DFT results

At the HSE06 ΔSCF on r2SCAN geometries level, a Zn atom (with a share of the trapped electrons; neighbours O at 1.95, 1.97 and 2.06 Å; nearest metal Zn at 2.52 Å; 4.14 Å from the defect) at interstitial H (charge -1; as a hydroxyl; nearest metals Zn at 2.3 Å, Zn at 2.4 Å, Zn at 2.6 Å, Ga at 2.6 Å and Zn at 2.6 Å) in a-Ga-Zn-O (cation ratio Ga:Zn = 1:5) (remark: not checked against measurements; a learned potential made the glass; metals trap two of the electrons, and in HSE06 such forms are almost never as stable as charge +1; includes a lasting rearrangement of the glass; without the cell's charged background, about 0.2 eV higher per unit of positive charge) shows a Zn 2p binding energy relative to the average for zinc in the defect-free film of 0.11 eV. At the r2SCAN+rVV10 level, a 3-atom Pd cluster on bare TiC(100) (unreacted with the surface) (remark: this method missed its lab check) shows an energy of the non-flat (heaped or upright) geometry referenced to the flat-lying geometry of 1.85 eV. According to LAK on r2SCAN geometries, an O atom (bonded to 3 Ga; 3.11 Å from the defect) at an O vacancy holding two H (charge +2; as one H on metal and a hydroxyl; the missing O was bonded to 2 Ga and 2 Zn; nearest metals Ga at 1.7 Å, Ga at 2.3 Å, Zn at 2.4 Å, Zn at 2.5 Å and Ga at 3.5 Å) in amorphous Ga-Zn oxide (Ga:Zn = 2:1) (remark: such values missed their lab check; a learned potential made the glass; the sign means little, as η is near 1) has a ¹⁷O QCC (C_Q) of 3.64 MHz. According to RPBE + harmonic transition-state theory on rescaled rev-vdW-DF2 geometries and vibrations, near-surface H out-diffusion in Mo(100) (H areal density 1.3 nm⁻², initial state: most stable site 2.15–4.3 Å deep, final state: most stable subsurface site ≤ 2.15 Å deep, no tunneling) (remark: the same calculation in rev-vdW-DF2 missed its lab check) has a log10 k (k in s⁻¹) at 200 °C of 9.6, a log10 k (k in s⁻¹) at 300 °C of 10.2 and a log10 k (k in s⁻¹) at 400 °C of 10.7. At the ωB97X-D3(BJ) level, an intermediate species in the vapor-phase ligand exchange of TiBr₄ with TiCl₄ producing TiBr₃Cl and TiBrCl₃ (spin multiplicity 1, containing both the breaking and the forming bonds) shows a length of the Ti–Br bond that is cleaved in the reaction of 2.55 Å, a Mayer bond order for the titanium–bromine bond that undergoes cleavage in the reaction of 0.66, a length of the Ti–Cl bond that is cleaved in the reaction of 2.43 Å, a Mayer bond order for the titanium–chlorine bond that undergoes cleavage in the reaction of 0.62, a r(Ti–Cl) for the bond made in the reaction of 2.42 Å and a Mayer bond order of the new Ti–Cl bond made by the reaction of 0.64. According to HSE06 at r2SCAN's lattice, a C_As-Si_B pair in cubic boron arsenide (No. 216) (charge state 0, C_3v symmetry) has an average C–B bond length (3 bonds of the defect C, 64-site supercell, single k-point) of 1.715 Å and a Si-C bond distance at the defect in the 64-site cell with one k-point of 1.907 Å. According to ωB97M-V/SMD//B3LYP-D4, the second intermediate in the aqueous cleavage of the Si-O bond of SiF-O at a corner of the cube Si8O12, whose other corners bear H (a cluster model of SiO2) by HF (3 further explicit waters, etchant at 1 mol/L, associative path; at this point: adduct) has a Wiberg bond index of the Si–O bond to the leaving group of 0.33, an IAO atomic charge at the Si centre of 2.00 e and a leaving-oxygen IAO charge of -0.86 e. At the ωB97X-D3(BJ) level, the transition state of the gas-phase protolysis MoO2Cl2 + CH3SH → MoO2(CH3S)Cl + HCl (singlet path) shows a breaking Mo–Cl bond length of 2.74 Å, a Mayer bond order of the scissile molybdenum–chlorine bond of 0.44, a breaking H–S bond length of 1.76 Å, a Mayer bond order of the scissile hydrogen–sulfur bond of 0.32, a distance between the Mo and S atoms of the bond being made of 2.44 Å and a forming-bond Mo-S Mayer BO of 0.83. According to PBEsol on rescaled r2SCAN geometries, a free-standing 0.55 nm thick (001) film of ZrSi2 (Cmcm) (3 atomic layers, 300 K, current along [1-10]) (remark: not checked against measurements) has a G_ball/W (ΔE_F = -0.2 eV) of 3.67 G₀/nm, a G_ball/W (ΔE_F = -0.1 eV) of 3.68 G₀/nm, a G_ball/W (ΔE_F = +0.1 eV) of 3.51 G₀/nm and a G_ball/W (ΔE_F = +0.2 eV) of 2.88 G₀/nm. At the rev-vdW-DF2 level, SiH₃SiHSiH₃ on Si-terminated tetragonal WSi₂(112) with 4.8 CH₃ nm⁻² preadsorbed (periodic surface cell of 1.24 square nanometres) (remark: the layer rearranges into a higher form than its reference, and a lower one may exist) shows a shortest Si(adsorbate)–Si(surface) bond length of 2.38 Å, a maximum Si-H bond length within the adsorbate of 1.51 Å and an intramolecular Si–Si bond length of the adsorbed species of 2.35 Å. At the transition-state theory on rev-vdW-DF2 with r2SCAN+rVV10's prefactor level, a single Au adatom on monolayer MoTe2 (remark: the same calculation in r2SCAN+rVV10 missed its lab check on barriers) shows a Γ_hop per path in the easiest direction at 25 °C of 5.6e+09 s⁻¹, a Γ_hop per path in the easiest direction at 100 °C of 1.7e+10 s⁻¹ and a Γ_hop per path in the easiest direction at 250 °C of 6.3e+10 s⁻¹. At the r2SCAN meta-GGA level, an Au_Hf center in HZO (No. 7) (N↑ − N↓ equivalent to 1 μB at q = -4 and 0 μB at q = -5, higher-lying local minimum at q = -4) (remark: one charge is never the lowest (negative U); it has rearranged away from the named sites; an unsure charge correction; such values missed their lab check) shows an E(q = -4, R_eq of q = -5) − E(q = -4, R_eq of q = -4) of 0.98 eV, an electron–phonon coupling strength (Huang–Rhys factor) in charge state -4, from the geometry of charge state -5 of 40, a ħω_eff, charge state q = -4, along the -4/-5 configuration coordinate of 19 meV, an E(q = -5, R_eq of q = -4) − E(q = -5, R_eq of q = -5) of 1.07 eV, an electron–phonon coupling strength (Huang–Rhys factor) in charge state -5, from the geometry of charge state -4 of 42 and a ħω_eff, charge state q = -5, along the -4/-5 configuration coordinate of 21 meV.